## monoclinic Cd7HgS6Se2 (Cm)
SevenNet-l3i5+D3(BJ) (machine-learned potential) results
softest optical mode frequency at q = 0 (negative if unstable): 20.20 1/cm

## trigonal Cd6S5Se (P3m1)
GGA-PBEsol results
softest optical mode frequency at q = 0 (negative if unstable): 26.45 1/cm

## rhombohedral BiSnSbTe4 (R3m)
rVV10 results
softest optical mode frequency at q = 0 (negative if unstable): 30.12 1/cm

## α-BIBO, (100) plane strained biaxially by +2.25%
PET-MAD-S 1.6 (machine-learned potential) results
remark: doubtful: it relaxed to a cell whose proportions differ from the given one's by over 8%
softest optical mode frequency at q = 0 (negative if unstable): 129.0 1/cm

## Ti2TaMoSi4 (Pmm2)
PET-OMAD-S (machine-learned potential) results
softest optical mode frequency at q = 0 (negative if unstable): 119.3 1/cm

## tetragonal SnSi2Ge3 (I-4m2), (001) plane strained biaxially by -1.5%
GGA-PBE results
softest optical mode frequency at q = 0 (negative if unstable): 61.42 1/cm

## tetragonal Cs2GeSnI6 (P4/m)
PET-OMat-S (machine-learned potential) results
softest optical mode frequency at q = 0 (negative if unstable): -114.5 1/cm

## hexagonal CuLiSb (P6_3mc)
PET-OMAD-S (machine-learned potential) results
softest optical mode frequency at q = 0 (negative if unstable): 64.80 1/cm

## cuprite dicopper oxide, shear strain of +2.25% between the [001] and [110] directions
rigid-ion Morse (force field) results
softest optical mode frequency at q = 0 (negative if unstable): -36.56 1/cm

## orthorhombic Zr2TiO6 (Immm), at 1.5 GPa
rigid-ion Morse (force field) results
softest optical mode frequency at q = 0 (negative if unstable): -28.86 1/cm

## cubic CoVSi (F-43m), +3% [001] uniaxial strain, lateral dimensions fixed
PET-OMat-S+D3(BJ) (machine-learned potential) results
softest optical mode frequency at q = 0 (negative if unstable): 285.6 1/cm

## t-hafnium dioxide, at 2 GPa
LDA results
softest optical mode frequency at q = 0 (negative if unstable): 107.5 1/cm
average high-frequency dielectric constant: 5.230
directionally averaged long-wavelength refractive index: 2.287
linear birefringence (e-ray index minus o-ray index): -0.099
observed: HfO2 (phase not stated) at ambient pressure: electronic permittivity = 4 (from refractive index squared), refractive index = 1.95 (infrared)

## SnS2 (stannic sulfide), isolated sheet, strained +3% along both in-plane axes
PET-OMat-S (machine-learned potential) results
softest optical mode frequency at q = 0 (negative if unstable): 181.0 1/cm

## orthorhombic Ti2ZrHfSi4 (Pmmm)
PET-OMat-S (machine-learned potential) results
softest optical mode frequency at q = 0 (negative if unstable): -60.44 1/cm

## IrRhAl2 (P4/mmm), +1% biaxial strain in the (001) plane
r²SCAN results
softest optical mode frequency at q = 0 (negative if unstable): 124.8 1/cm

## trigonal SnGe3Si8 (P3m1)
MACE-MPA-0 (machine-learned potential) results
softest optical mode frequency at q = 0 (negative if unstable): 45.70 1/cm